When an ordered monolayer of the phosphonic acid C10H6F17O3P (R-PO(OH)2 → RPO3H* + H*, R = 1H,1H,2H,2H-perfluorodecyl, H* on a surface anion) on Al2O3(0001) (α phase, clean surface) (3.41 molecules per nm², 2 per cell) is calculated with rev-vdW-DF2 (remark: this kind of calculation missed its lab check; protons moved, so the layer isn't quite the equation's product; includes a rearrangement of the surface), the d_SAM (top uncoated-surface atom to top adsorbate atom, excl. H) is 15.0 angstrom.